Within r2SCAN, Al3InGa4P6Sb2 (Pm, no. 6) is found to have a ρ_calc of 4.080 g/cc, a mean NN distance of 2.410 Å, a lattice parameter a of 6.962 Å, a b-axis lattice constant of 4.018 Å, a c-axis length of 13.36 Å and a lattice parameter β (conventional cell) of 99.99 °.
Within r2SCAN, Co6Fe3AlIn2 (Immm) is found to have a ρ_calc of 8.593 g/cc, a mean NN distance of 2.473 Å, a lattice parameter a of 4.124 Å, a b-axis lattice constant of 5.875 Å, a c-axis length of 12.40 Å and an average bond length from Al to its 8 closest atoms of 2.461 Å.
La2Pt8NiPd (P-6m2) was studied in r2SCAN, where its ρ_calc equals 15.24 g/cc, its mean NN distance equals 2.716 Å, its lattice parameter a equals 5.396 Å, its c-axis length equals 8.657 Å, its average bond length from Ni to its 6 closest atoms equals 2.616 Å and its average bond length from Pd to its 6 closest atoms equals 2.633 Å.
Within PBEsol, MnCo4Te6 (R-3, no. 148) (remark: not the ground state) is found to have a ρ_calc of 8.588 g/cc, a mean NN distance of 2.547 Å, a lattice parameter a of 6.706 Å, a c-axis length of 15.73 Å, an average bond length from Co to its 7 closest atoms of 2.591 Å and an average bond length from Mn to its 7 closest atoms of 2.618 Å.
Within rev-vdW-DF2, CrTeSe4 (P2/m, no. 10) is found to have a ρ_calc of 5.877 g/cc, a mean NN distance of 2.560 Å, an average bond length from Te to its 6 closest atoms of 2.783 Å and an average bond length from Cr to its 6 closest atoms of 2.524 Å.
Within HSE06, TlSO2F (P21/m, no. 11) is found to have a ρ_calc of 4.684 g/cc, a mean NN distance of 1.817 Å, a lattice parameter a of 4.761 Å, a b-axis lattice constant of 6.106 Å, a c-axis length of 7.269 Å and a lattice parameter β (conventional cell) of 105.3 °.
Within r2SCAN, CdHg4SeTe4 (P1) is found to have a ρ_calc of 7.297 g/cc, a mean NN distance of 2.762 Å, a lattice parameter a of 6.499 Å, a b-axis lattice constant of 7.951 Å, a c-axis length of 7.951 Å and an average bond length from Cd to its 4 closest atoms of 2.800 Å.
Within HSE06, Ir4BiAs3S4 (R3, no. 146) is found to have a ρ_calc of 10.86 g/cc, a mean NN distance of 2.363 Å, a lattice parameter a of 8.393 Å, a c-axis length of 10.01 Å, an average bond length from Bi to its 4 closest atoms of 2.562 Å and an average bond length from As to its 4 closest atoms of 2.431 Å.
SrCd6Ag4 (P-6m2, no. 187) was studied in r2SCAN, where its ρ_calc equals 8.056 g/cc, its mean NN distance equals 2.848 Å, its lattice parameter a equals 7.863 Å, its c-axis length equals 4.595 Å and its average bond length from Ag to its 8 closest atoms equals 2.880 Å.
Ta4Se3S3 (Pm, no. 6) was studied in r2SCAN, where its ρ_calc equals 9.182 g/cc, its mean NN distance equals 2.494 Å, its lattice parameter a equals 6.423 Å, its b-axis lattice constant equals 3.367 Å, its c-axis length equals 9.119 Å and its lattice parameter β (conventional cell) equals 104.3 °.
Within r2SCAN, Fe12GaSn (P2/m) is found to have a ρ_calc of 8.206 g/cc, a mean NN distance of 2.429 Å, a lattice parameter a of 6.346 Å, a b-axis lattice constant of 4.121 Å, a c-axis length of 7.160 Å and a lattice parameter β (conventional cell) of 111.9 °.
Within HSE06, Ca4Bi4O8IBr2Cl (P1, no. 1) is found to have a ρ_calc of 5.895 g/cc, a mean NN distance of 2.447 Å, a lattice parameter a of 6.867 Å, a b-axis lattice constant of 7.959 Å, a c-axis length of 7.979 Å and an average bond length from Br to its 22 closest atoms of 3.778 Å.